{"formula": "Pd₃AuSn", "case": "(001)-oriented film, about 9 Å thick (on the ordered crystal's own axes), with Sb for the outermost Sn", "xc": "DFT-r2SCAN", "E_vac − E_F [eV]": 4.93}
{"formula": "trigonal Hf₆In₂N(0001) surface", "sg": "P3̄m1", "case": "20.4 Å film", "xc": "DFT-PBEsol", "E_vac − E_F [eV]": 4.34}
{"formula": "W₂IrRh", "case": "(110)-oriented film, about 8 Å thick, with Co for the outermost Rh", "xc": "DFT-PBEsol", "E_vac − E_F [eV]": 4.74}
{"formula": "MoCS", "sg": "Cmc21", "case": "(010) surface, 20.2 Å film", "xc": "DFT-PBEsol", "E_vac − E_F [eV]": 4.87}
{"formula": "ReOF2", "case": "neutral Re vacancy in a sheet, 32-atom cell", "xc": "DFT-HSE06", "remark": "doubtful", "E_vac − E_F [eV]": 7.40}
{"formula": "ZrCd3", "sg": "Pm-3m", "case": "(111) surface, 15.0 Å film", "xc": "TM", "E_vac − E_F [eV]": 3.92}
{"formula": "Mg2Pd5Al", "sg": "Pbam", "case": "(100) surface, 8.1 Å film", "xc": "DFT-r2SCAN", "E_vac − E_F [eV]": 4.08}
{"formula": "tetragonal Ba₂Sr₄Bi₃O₂(101) surface", "sg": "I4/mmm", "case": "9.9 Å film", "xc": "DFT-PBEsol", "E_vac − E_F [eV]": 2.84}